Simulation summary

- Ba2CrTaS6 (R-3m): r2SCAN meta-GGA electron effective mass m* 0.88 m_0
- La4Ni3Sb8 (P-4m2): r2SCAN+rVV10 D(E_F) 0.61 per eV per atom
- Sc5IrIn4 (P4/mmm): r2SCAN meta-GGA magnetic moment per atom 0.05 Bohr magnetons per atom
- Sr(ClO4)2·4H2O (P-1): HSE06 hybrid DFT computed electronic band gap 7.78 eV
- SrAgBiF6 (P42nm): r2SCAN meta-GGA average volume per atom 18.6 A^3/atom
- PtCrTaO6 (P42nm): r2SCAN+U computed electronic band gap 1.29 eV
- BaCaVO(PO4)2 (P21/c): r2SCAN+U shifted to the HSE06 gap refractive index extrapolated to infinite wavelength 1.74, electronic dielectric constant 3.02, n(589 nm) 1.76, birefringence Δn at long wavelengths 0.086, birefringence Δn at 589 nm 0.092, Abbe number 51
- Hf2Zr2C3 (C2/m): r2SCAN meta-GGA plasma energy ħω_p 3.80 eV, root mean square (RMS) electron velocity on the Fermi surface 5.21 ×10⁵ m/s, product of electrical resistivity ρ and carrier mean free path λ 18.3 ×10⁻¹⁶ Ω m², lowest plasma frequency ω_p 2.52 eV, Drude plasma energy (maximum over directions) 4.79 eV, electrical resistivity times electron mean free path (ρ·λ) for transport along the best axis 12.1 ×10⁻¹⁶ Ω m²
- Y3IrZn3 (C2/m): r2SCAN meta-GGA average net Bader charge per Y atom 1.58 e, average net Bader charge per Ir atom -1.94 e, average net Bader charge per Zn atom -0.94 e
- Zr4VRu5 (P4/mmm): r2SCAN meta-GGA D(E_F) 0.37 per eV per atom
- rosiaite-type manganese antimonate: r2SCAN+U Weiss temperature -19 K; vs experiment: Curie-Weiss temperature -17 K (metastable trigonal P31m, approximate, fit over 200-300 K, Curie-Weiss fit)
- RaTa2O6 (Pbam): r2SCAN+SOC SOC-induced valence-band spin splitting 0.00 meV, linear-in-k valence-band spin-splitting parameter 0.00 eV Å, CB spin splitting 0.00 meV, conduction-band spin-splitting coefficient α 0.00 eV Å
- LiTi3Se6 (P-3m1): r2SCAN+rVV10 D(E_F) 0.44 per eV per atom
- Au4Zn5 (I4/mmm): r2SCAN meta-GGA bare conduction-electron plasma energy E_p 8.41 eV, LSPR quality factor −ε′/ε″ (λ = 633 nm) 1.5, total solar absorptance of an opaque surface 18 %, fraction of daylight transmitted by a 10-nm-thick film 24 %, width of the energy range where the principal components of Re ε differ in sign 0.00 eV, interband ε_2 averaged over 800–2500 nm 32
- Na2HgZnBr6 (R32): r2SCAN+rVV10 electron effective mass in the ab plane 0.47 m_0, electron effective mass along c 0.84 m_0
- VPt4Zn3 (P4/mmm): r2SCAN meta-GGA average net Bader charge per V atom 1.23 e, average net Bader charge per Pt atom -0.79 e, average net Bader charge per Zn atom 0.64 e